First-principles data

formula, space group, theory, result
NbV4Mo3, Pmmm, r²SCAN, volume per atom 14.6 Å3/atom
Cs3Rb2KH6, "C2/m, No. 12", HSE06, calculated bandgap energy 3.43 eV
Ba3AuIn3Ge2, "P-62m, No. 189", r²SCAN, real permittivity ε′ at 633 nm -3.7; imaginary permittivity ε″ at 633 nm 24
VRu3Ir, "P2_1/m, No. 11", r²SCAN, V 3d electron count per atom (filled states) 3.8; centroid of the occupied V 3d PDOS (E_F = 0) -1.95 eV; Ru 4d electron count per atom (filled states) 7.2; centroid of the occupied Ru 4d PDOS (E_F = 0) -3.10 eV; Ir 5d electron count per atom (filled states) 7.8; centroid of the occupied Ir 5d PDOS (E_F = 0) -3.82 eV